1. W2Se3Te (Pmm2), Bi substituting for Te, 1 in 4: mBJ cell spin magnetic moment 0.924 Bohr magnetons, maximum local spin moment 0.212 Bohr magnetons
2. Cr5Ir (P4/mmm), (110) surface, 8.0 Å film: PBEsol (remark: doubtful) γ_surf 3.29 J/m2
3. Mg4 Mn1 N8 Ta3 (R-3m), C incorporated on the N sublattice (C_N) (next to 3 Mg and 3 Ta), 1-in-16 replacement: r2SCAN substitution energy E_sub 1.87 eV
4. Ba1 In2 Pd1 Pt1 (P4/nmm): r2SCAN heat of formation -0.76 eV atom⁻¹